When the reaction Rh(Me-amd)(CO)2* → Rh(CO)2* + Me-amd* on Rh(111) precovered with 5.1 C2H5 per nm² (1.57 nm² cell, Me-amd: N,N'-dimethylacetamidinate) is calculated with harmonic transition-state theory on RPBE//rev-vdW-DF2 (remark: a ligand is bound by another atom than usual; no saddle, and the path may rise further; may be too fast, as any rise to the separated fragments isn't counted; the reactant is unbound in this method, so this means little), the log₁₀ of the forward rate constant k<sub>f</sub> (s⁻¹) at 200 °C is -10.4, the log₁₀ of the forward rate constant k<sub>f</sub> (s⁻¹) at 300 °C is -6.6 and the log₁₀ of the forward rate constant k<sub>f</sub> (s⁻¹) at 400 °C is -3.9. When the reaction Ir(EtCp)(chd)* + O* → Ir(cyclo[CH2CHCHCHCHCH])(EtCp)* + OH* on Ir(100) (chd: 1,3-cyclohexadiene) is calculated with harmonic transition-state theory on r2SCAN+rVV10//rev-vdW-DF2 (remark: the same calculation in rev-vdW-DF2 missed its lab check on barriers; an adsorbed state has a lower form, perhaps behind a barrier; a lower path, on which other bonds change too, may exist), the common logarithm of the rate constant of the forward reaction in s⁻¹ per site, at 200 °C and unit coverages is -0.1, the common logarithm of the rate constant of the forward reaction in s⁻¹ per site, at 300 °C and unit coverages is 2.0 and the common logarithm of the rate constant of the forward reaction in s⁻¹ per site, at 400 °C and unit coverages is 3.6. We ran harmonic transition-state theory on RPBE//rev-vdW-DF2 on *Hf(NH<sub>2</sub>)Br<sub>3</sub> → *Hf(NH<sub>2</sub>)Br<sub>2</sub> + *Br on the Hf/N-terminated HfN(100) facet and found that its log₁₀ of the forward rate constant k<sub>f</sub> (s⁻¹) at 200 °C is 3.8, its log₁₀ of the forward rate constant k<sub>f</sub> (s⁻¹) at 300 °C is 5.4, its log₁₀ of the forward rate constant k<sub>f</sub> (s⁻¹) at 400 °C is 6.5 and its log10 of the reverse rate coefficient in s⁻¹ per surface site at 300 °C, for unit coverages of the reacting species is 8.5. When dissociation of adsorbed Al(CH<sub>3</sub>)BrCl into Al(CH<sub>3</sub>)Cl* and Br* on Al-terminated ZrAl<sub>3</sub>(110) (D0₂₃ structure) is calculated with harmonic transition-state theory on rev-vdW-DF2 (remark: this method missed its lab check on barriers), the log₁₀ of the forward rate constant k<sub>f</sub> (s⁻¹) at 200 °C is 12.0, the log₁₀ of the forward rate constant k<sub>f</sub> (s⁻¹) at 300 °C is 12.1, the log₁₀ of the forward rate constant k<sub>f</sub> (s⁻¹) at 400 °C is 12.1, the log10 of the reverse rate coefficient in s⁻¹ per surface site at 300 °C, for unit coverages of the reacting species is 11.3 and the log10 of the reactive sticking coefficient at 300 °C is 0.0. When the reaction Ni(acac)2* → Ni(acac)* + acac* on Al/Ni-terminated NiAl(110) precovered with 11.0 H per nm² (1.64 nm² cell, acac: acetylacetonate) is calculated with harmonic transition-state theory on rev-vdW-DF2 (remark: this method missed its lab check on clean surfaces' barriers; the saddle has no imaginary mode on a rigid slab; DFT didn't follow the whole path; the saddle is mainly another motion than the bond's breaking; may be too fast, as any rise to the separated fragments isn't counted), the log₁₀ of the forward rate constant k<sub>f</sub> (s⁻¹) at 200 °C is 9.7, the log₁₀ of the forward rate constant k<sub>f</sub> (s⁻¹) at 300 °C is 10.3, the log₁₀ of the forward rate constant k<sub>f</sub> (s⁻¹) at 400 °C is 10.7 and the decadic logarithm of the reactive sticking coefficient at 300 °C in the absence of blocking by the layer is 0.0. We ran harmonic transition-state theory on rev-vdW-DF2 on the surface reaction SiH<sub>4</sub>(ads) → SiH<sub>3</sub>(ads) + H(ads) on Co/Si-terminated CoSi(100) with 13.7 Si adatoms per nm² (supercell area of 1.17 nm²) (remark: this method missed its lab check on clean surfaces' barriers) and found that its log₁₀ of the forward rate constant k<sub>f</sub> (s⁻¹) at 200 °C is 4.7, its log₁₀ of the forward rate constant k<sub>f</sub> (s⁻¹) at 300 °C is 5.8, its log₁₀ of the forward rate constant k<sub>f</sub> (s⁻¹) at 400 °C is 6.6, its log10 of the reverse rate coefficient in s⁻¹ per surface site at 300 °C, for unit coverages of the reacting species is -1.8 and its log10 of the reactive sticking coefficient at 300 °C is -5.9. When the formation of Mo(NH<sub>2</sub>)(PF<sub>3</sub>)<sub>4</sub>* and PF<sub>3</sub>* from Mo(NH<sub>2</sub>)(PF<sub>3</sub>)<sub>5</sub>* on the Mo/N-terminated (001) facet of β-phase Mo<sub>2</sub>N is calculated with harmonic transition-state theory on r2SCAN+rVV10//rev-vdW-DF2 (remark: the same calculation in rev-vdW-DF2 missed its lab check on barriers), the log₁₀ of the forward rate constant k<sub>f</sub> (s⁻¹) at 200 °C is 5.1, the log₁₀ of the forward rate constant k<sub>f</sub> (s⁻¹) at 300 °C is 6.4, the log₁₀ of the forward rate constant k<sub>f</sub> (s⁻¹) at 400 °C is 7.4 and the log10 of the reverse rate coefficient in s⁻¹ per surface site at 300 °C, for unit coverages of the reacting species is -18.3. When the reaction NH3* → NH2* + H* on Al-terminated Ni2Al3(10-11) is calculated with harmonic transition-state theory on r2SCAN+rVV10//rev-vdW-DF2 (remark: the same calculation in rev-vdW-DF2 missed its lab check on barriers), the log₁₀ of the forward rate constant k<sub>f</sub> (s⁻¹) at 200 °C is 4.1, the log₁₀ of the forward rate constant k<sub>f</sub> (s⁻¹) at 300 °C is 5.6, the log₁₀ of the forward rate constant k<sub>f</sub> (s⁻¹) at 400 °C is 6.6, the log10 of the reverse rate coefficient in s⁻¹ per surface site at 300 °C, for unit coverages of the reacting species is -3.3 and the log10 of the reactive sticking coefficient at 300 °C is -0.1.